Calculated properties

| crystal | system | method | remark | result |
|---|---|---|---|---|
| MgSiO3 glass | reaction Mg-O + H2O → Mg-OH + H-O of one molecule with one Mg-O bond, at one representative 1.99 Å Mg–O bond, attacked Mg coordinated by 5 O, leaving O by 1 Si and 2 Mg at 121° and 145° to that bond | r²SCAN+rVV10 | this method missed its lab check on reaction energies; a learned potential made the glass; other bonds change too; the search is unsure in glasses with a metal; the attacked bond doesn't fully break; the product is barely a minimum | reaction free energy ΔG (T = 25 °C, p = 1 bar for each gas) 1.01 eV; reaction free energy ΔG (T = 400 °C, p = 1 bar for each gas) 1.64 eV; reaction free energy ΔG (T = 900 °C, p = 1 bar for each gas) 2.43 eV |
| amorphous Al2SiO5 | reaction Al-O + HF → Al-F + H-O of one molecule with one Al-O bond, at one 1.8 Å bond picked as typical, with the attacked Al bonded to 4 O, and the leaving O to 3 Al at angles of 123° and 127° to the bond | r²SCAN+rVV10 | this method missed its lab check on reaction energies; a learned potential made the glass; other bonds change too; the search is unsure in glasses with a metal; the molecule falls apart with no barrier; the attacked bond doesn't fully break | reaction free energy ΔG (T = 25 °C, p = 1 bar for each gas) 0.55 eV; reaction free energy ΔG (T = 400 °C, p = 1 bar for each gas) 1.15 eV; reaction free energy ΔG (T = 900 °C, p = 1 bar for each gas) 1.95 eV |
| porous OSG low-k dielectric (SiCOH) with Si:CH3 = 3:2 (represented by Si27C18O45H54) | reaction Si-O + HBr → Si-Br + H-O of one molecule with one Si-O bond, for one 1.64 Å Si–O bond selected for low transition-state energy, attacked Si coordinated by 3 O and 1 C, leaving O by 2 Si, Si–O–Si angle 133° | r²SCAN+rVV10 | this method missed its lab check on reaction energies; the glass is a bond-switching model | reaction free energy ΔG (T = 25 °C, p = 1 bar for each gas) 0.65 eV; reaction free energy ΔG (T = 400 °C, p = 1 bar for each gas) 1.19 eV; reaction free energy ΔG (T = 900 °C, p = 1 bar for each gas) 1.88 eV |
| phosphorus-doped oxide (PSG) with 1 P per 8 Si (Si32P4O74 cell) | reaction Si-O + HBr → Si-Br + H-O of one molecule with one Si-O bond, representative scissile bond of 1.61 Å, attacked Si center 4-fold coordinated by O, departing O 2-fold by Si with a bond angle of 162° | r²SCAN+rVV10 | this method missed its lab check on reaction energies; the glass is a bond-switching model; the attacked bond doesn't fully break | reaction free energy ΔG (T = 25 °C, p = 1 bar for each gas) 1.88 eV; reaction free energy ΔG (T = 400 °C, p = 1 bar for each gas) 2.46 eV; reaction free energy ΔG (T = 900 °C, p = 1 bar for each gas) 3.20 eV |
| amorphous Si2N2O | reaction Si-N + HBr → Si-Br + H-N of one molecule with one Si-N bond, at one 1.73 Å bond picked for a low transition state, with the attacked Si bonded to 1 O and 3 N, and the leaving N to 3 Si at angles of 93° and 156° to the bond | r²SCAN+rVV10 | this method missed its lab check on reaction energies; a learned potential made the glass; the attacked bond doesn't fully break | reaction free energy ΔG (T = 25 °C, p = 1 bar for each gas) 0.94 eV; reaction free energy ΔG (T = 400 °C, p = 1 bar for each gas) 1.57 eV; reaction free energy ΔG (T = 900 °C, p = 1 bar for each gas) 2.38 eV |
| amorphous SiOCN network in which 11% of the atoms are hydrogen (simulation cell Si40O40N18C10H14) | reaction Si-O + HF → Si-F + H-O of one molecule with one Si-O bond, one typical site, d(Si–O) = 1.66 Å, ∠Si–O–Si = 120°, attacked Si coordination 2 O + 1 N + 1 C, leaving O coordination 2 Si | r²SCAN+rVV10 | this method missed its lab check on reaction energies; the glass is a bond-switching model; the attacked bond doesn't fully break | reaction free energy ΔG (T = 25 °C, p = 1 bar for each gas) 0.87 eV; reaction free energy ΔG (T = 400 °C, p = 1 bar for each gas) 1.44 eV; reaction free energy ΔG (T = 900 °C, p = 1 bar for each gas) 2.18 eV |
| hydrogenated amorphous silicon carbide (a-SiC:H, 42 at.% H, Si40C44H60 cell) | reaction Si-Si + HCl → Si-Cl + H-Si of one molecule with one Si-Si bond, one representative reaction site, Si(a)–Si(b) = 2.4 Å, attacked Si(a) bonded to 1 H, 1 C, 2 Si, leaving Si(b) bonded to 3 C, 1 Si, ∠Si(a)–Si(b)–X = 89°, 111°, 119° | r²SCAN+rVV10 | this method missed its lab check on reaction energies; the glass is a bond-switching model | reaction free energy ΔG (T = 25 °C, p = 1 bar for each gas) 1.11 eV; reaction free energy ΔG (T = 400 °C, p = 1 bar for each gas) 1.73 eV; reaction free energy ΔG (T = 900 °C, p = 1 bar for each gas) 2.53 eV |
| amorphous SiCN:H dielectric whose H atomic fraction is 39% (represented by Si36N22C28H54) | reaction Si-N + HF → Si-F + H-N of one molecule with one Si-N bond, one representative bond, d(Si–N) = 1.72 Å, attacked Si bound to 3 N + 1 C, leaving N to 1 H + 2 Si, angles to the bond at N = 118°, 128° | r²SCAN+rVV10 | this method missed its lab check on reaction energies; the glass is a bond-switching model | reaction free energy ΔG (T = 25 °C, p = 1 bar for each gas) 0.07 eV; reaction free energy ΔG (T = 400 °C, p = 1 bar for each gas) 0.63 eV; reaction free energy ΔG (T = 900 °C, p = 1 bar for each gas) 1.36 eV |
| bridged organosilica glass (SiCOH) with 25% CH2 and 75% O bridges (simulated as Si32C16O48H32) | reaction Si-O + H2O → Si-OH + H-O of one molecule with one Si-O bond, one representative site, d(Si–O) = 1.64 Å, ∠Si–O–Si = 131°, attacked Si bound to 2 O + 2 C, leaving O to 2 Si | r²SCAN+rVV10 | this method missed its lab check on reaction energies; the glass is a bond-switching model | reaction free energy ΔG (T = 25 °C, p = 1 bar for each gas) 1.36 eV; reaction free energy ΔG (T = 400 °C, p = 1 bar for each gas) 1.96 eV; reaction free energy ΔG (T = 900 °C, p = 1 bar for each gas) 2.71 eV |
| amorphous HfAl2O5 | reaction Hf-O + HF → Hf-F + H-O of one molecule with one Hf-O bond, at one 2.01 Å bond picked for a low transition state, with the attacked Hf bonded to 6 O, and the leaving O to 2 Al and 1 Hf at angles of 107° and 136° to the bond | r²SCAN+rVV10 | this method missed its lab check on reaction energies; a learned potential made the glass; other bonds change too; the search is unsure in glasses with a metal; the molecule falls apart with no barrier; the attacked bond doesn't fully break | reaction free energy ΔG (T = 25 °C, p = 1 bar for each gas) 0.29 eV; reaction free energy ΔG (T = 400 °C, p = 1 bar for each gas) 0.89 eV; reaction free energy ΔG (T = 900 °C, p = 1 bar for each gas) 1.66 eV |
| hydrogenated amorphous silicon nitride (SiN:H) with 20% H (modelled as Si44N62H26) | reaction Si-N + H2 → Si-H + H-N of one molecule with one Si-N bond, at one 1.78 Å bond picked for a low product, with the attacked Si bonded to 4 N, and the leaving N to 3 Si at angles of 124° and 124° to the bond | r²SCAN+rVV10 | this method missed its lab check on reaction energies; the glass is a bond-switching model | reaction free energy ΔG (T = 25 °C, p = 1 bar for each gas) -0.10 eV; reaction free energy ΔG (T = 400 °C, p = 1 bar for each gas) 0.41 eV; reaction free energy ΔG (T = 900 °C, p = 1 bar for each gas) 1.09 eV |
| Si30C10O55H30 supercell representing OSG (SiCOH) with 1 terminal methyl per 3 Si | reaction Si-CH3 + H2O → Si-OH + CH4 of one molecule with one Si-CH3 bond, site selected as typical, Si–C distance 1.83 Å, first shell of 3 O and 1 C for the attacked Si, 3 H and 1 Si for the leaving C, Si–C–neighbor angles 110°, 111°, 111° | r²SCAN+rVV10 | this method missed its lab check on reaction energies; the glass is a bond-switching model | ΔG_rxn (25 °C, gas-phase byproduct, each gas at 1 bar) -1.11 eV; ΔG_rxn (400 °C, gas-phase byproduct, each gas at 1 bar) -1.05 eV; ΔG_rxn (900 °C, gas-phase byproduct, each gas at 1 bar) -0.95 eV |
| HfO2 glass | reaction Hf-O + CH3OH → Hf-OCH3 + H-O of one molecule with one Hf-O bond, one typical site with d(Hf–O) = 2.17 Å, CN(attacked Hf) = 7 O, CN(leaving O) = 4 Hf, ∠Hf–O–Hf = 101°, 106° and 130° to this bond | r²SCAN+rVV10 | this method missed its lab check on reaction energies; a learned potential made the glass; other bonds change too; the search is unsure in glasses with a metal; the attacked bond doesn't fully break | reaction free energy ΔG (T = 25 °C, p = 1 bar for each gas) 3.57 eV; reaction free energy ΔG (T = 400 °C, p = 1 bar for each gas) 4.40 eV; reaction free energy ΔG (T = 900 °C, p = 1 bar for each gas) 5.48 eV |
| amorphous SiO2 (OH/Si = 1/6, modeled as Si36O75H6) | reaction Si-O + H2O → Si-OH + H-O of one molecule with one Si-O bond, representative scissile bond of 1.62 Å, attacked Si center 4-fold coordinated by O, departing O 2-fold by Si with a bond angle of 131° | r²SCAN+rVV10 | this method missed its lab check on reaction energies; the glass is a bond-switching model | reaction free energy ΔG (T = 25 °C, p = 1 bar for each gas) 0.96 eV; reaction free energy ΔG (T = 400 °C, p = 1 bar for each gas) 1.57 eV; reaction free energy ΔG (T = 900 °C, p = 1 bar for each gas) 2.35 eV |
| hydrogen-free silicon oxycarbide glass with 9 atomic percent carbon (simulated as Si42C10O64) | reaction Si-O + H2O → Si-OH + H-O of one molecule with one Si-O bond, representative scissile bond of 1.63 Å, attacked Si center 4-fold coordinated by O, departing O 2-fold by Si with a bond angle of 134° | r²SCAN+rVV10 | this method missed its lab check on reaction energies; the glass is a bond-switching model; the attacked bond doesn't fully break | reaction free energy ΔG (T = 25 °C, p = 1 bar for each gas) 1.12 eV; reaction free energy ΔG (T = 400 °C, p = 1 bar for each gas) 1.74 eV; reaction free energy ΔG (T = 900 °C, p = 1 bar for each gas) 2.52 eV |
| organosilicate glass (SiCOH) with one methyl group to each Si (modelled as Si22C22O33H66) | reaction Si-O + H2O → Si-OH + H-O of one molecule with one Si-O bond, at one 1.62 Å bond picked for a low transition state, with the attacked Si bonded to 3 O and 1 C, and the leaving O to 2 Si at an angle of 152° to the bond | r²SCAN+rVV10 | this method missed its lab check on reaction energies; the glass is a bond-switching model | reaction free energy ΔG (T = 25 °C, p = 1 bar for each gas) 0.52 eV; reaction free energy ΔG (T = 400 °C, p = 1 bar for each gas) 1.14 eV; reaction free energy ΔG (T = 900 °C, p = 1 bar for each gas) 1.94 eV |
| borosilicate glass with four B to 15 Si (modelled as Si30B8O72) | reaction B-O + H2O → B-OH + H-O of one molecule with one B-O bond, at one 1.36 Å bond picked as typical, with the attacked B bonded to 3 O, and the leaving O to 1 B and 1 Si at an angle of 150° to the bond | r²SCAN+rVV10 | this method missed its lab check on reaction energies; the glass is a bond-switching model | reaction free energy ΔG (T = 25 °C, p = 1 bar for each gas) 0.24 eV; reaction free energy ΔG (T = 400 °C, p = 1 bar for each gas) 0.85 eV; reaction free energy ΔG (T = 900 °C, p = 1 bar for each gas) 1.62 eV |
| amorphous SiOₓ with x = 1.5 (modelled as Si44O66) | reaction Si-O + H2O → Si-OH + H-O of one molecule with one Si-O bond, at one 1.64 Å bond picked as typical, with the attacked Si bonded to 4 O, and the leaving O to 2 Si at an angle of 124° to the bond | r²SCAN+rVV10 | this method missed its lab check on reaction energies; the glass is a bond-switching model | reaction free energy ΔG (T = 25 °C, p = 1 bar for each gas) 1.19 eV; reaction free energy ΔG (T = 400 °C, p = 1 bar for each gas) 1.81 eV; reaction free energy ΔG (T = 900 °C, p = 1 bar for each gas) 2.59 eV |
| ZrO2 glass | reaction Zr-O + H2 → Zr-H + H-O of one molecule with one Zr-O bond, breaking one 2.01 Å bond, chosen for its low saddle-point energy, between an attacked Zr with 7 O ligands and a leaving O linking 2 Zr at an angle of 150° | r²SCAN+rVV10 | this method missed its lab check on reaction energies; a learned potential made the glass; other bonds change too; the search is unsure in glasses with a metal; the attacked bond doesn't fully break | reaction free energy ΔG (T = 25 °C, p = 1 bar for each gas) 0.98 eV; reaction free energy ΔG (T = 400 °C, p = 1 bar for each gas) 1.47 eV; reaction free energy ΔG (T = 900 °C, p = 1 bar for each gas) 2.14 eV |
| BPSG with an atomic ratio B:P:Si = 3:2:14 (modeled as Si28B6P4O75) | reaction B-O + HF → B-F + H-O of one molecule with one B-O bond, attack on B with 3 O ligands, at one bond of length 1.37 Å selected for a low TS, leaving O attached to 1 B and 1 Si at 127° relative to the bond | r²SCAN+rVV10 | this method missed its lab check on reaction energies; the glass is a bond-switching model | reaction free energy ΔG (T = 25 °C, p = 1 bar for each gas) -0.11 eV; reaction free energy ΔG (T = 400 °C, p = 1 bar for each gas) 0.44 eV; reaction free energy ΔG (T = 900 °C, p = 1 bar for each gas) 1.14 eV |
| As2Se3 glass | reaction As-Se + H2O → As-OH + H-Se of one molecule with one As-Se bond, at one 2.4 Å bond picked as typical, with the attacked As bonded to 3 Se, and the leaving Se to 1 Se and 1 As at an angle of 97° to the bond | r²SCAN+rVV10 | this method missed its lab check on reaction energies; a learned potential made the glass | reaction free energy ΔG (T = 25 °C, p = 1 bar for each gas) 1.06 eV; reaction free energy ΔG (T = 400 °C, p = 1 bar for each gas) 1.62 eV; reaction free energy ΔG (T = 900 °C, p = 1 bar for each gas) 2.30 eV |
| amorphous SiCN:H dielectric whose H atomic fraction is 21% (represented by Si46N32C26H28) | reaction Si-H + HF → Si-F + H2 of one molecule with one Si-H bond, one site selected for low TS energy, d(Si–H) = 1.47 Å, attacked Si with 1 H, 2 N and 1 C neighbors, leaving H with 1 Si | r²SCAN+rVV10 | this method missed its lab check on reaction energies; the glass is a bond-switching model; this glass's gap and easiest reactions may be those of defects | ΔG_rxn (25 °C, gas-phase byproduct, each gas at 1 bar) -1.35 eV; ΔG_rxn (400 °C, gas-phase byproduct, each gas at 1 bar) -1.26 eV; ΔG_rxn (900 °C, gas-phase byproduct, each gas at 1 bar) -1.18 eV |
| In2O3 glass | reaction In-O + H2O → In-OH + H-O of one molecule with one In-O bond, one typical site with d(In–O) = 2.15 Å, CN(attacked In) = 5 O, CN(leaving O) = 4 In, ∠In–O–In = 96°, 102° and 110° to this bond | r²SCAN+rVV10 | this method missed its lab check on reaction energies; a learned potential made the glass; other bonds change too; the search is unsure in glasses with a metal; the molecule falls apart with no barrier; the attacked bond doesn't fully break; counted from a lower form of the glass | reaction free energy ΔG (T = 25 °C, p = 1 bar for each gas) 1.13 eV; reaction free energy ΔG (T = 400 °C, p = 1 bar for each gas) 1.79 eV; reaction free energy ΔG (T = 900 °C, p = 1 bar for each gas) 2.63 eV |
| Si3N4 glass | reaction Si-N + HF → Si-F + H-N of one molecule with one Si-N bond, one bond selected for low E_product, r = 1.66 Å, θ(Si–N–Si) = 113°, nearest neighbors of attacked Si: 4 N, of leaving N: 2 Si | r²SCAN+rVV10 | this method missed its lab check on reaction energies; a learned potential made the glass; the molecule splits at another bond first; the attacked bond doesn't fully break | reaction free energy ΔG (T = 25 °C, p = 1 bar for each gas) -1.53 eV; reaction free energy ΔG (T = 400 °C, p = 1 bar for each gas) -0.95 eV; reaction free energy ΔG (T = 900 °C, p = 1 bar for each gas) -0.20 eV |